optB88-vdW run on Ga5Al2As4Sb3 (Cm), S substituting for As (site 4 of 4), 1 in 12 finished: computed HOMO-LUMO gap = 0.000 eV
r²SCAN+SOC run on AlLiMoOs (F4̄3m) finished: average DOS within approximately ±0.2 eV of the Fermi level = 0.111 states/eV per atom
HISS run on MoTa₃, (001)-oriented slab, ~11 Å thick ({332} of the parent cubic lattice), outermost Ta replaced by W finished: average DOS within approximately ±0.2 eV of the Fermi level = 0.586 states/eV per atom
r²SCAN+rVV10 run on pyrite-type N₂Pd (Pa3̄), substitutional Co impurity at the Pd site (Co_Pd), sublattice concentration 1/16 finished: computed HOMO-LUMO gap = 0.000 eV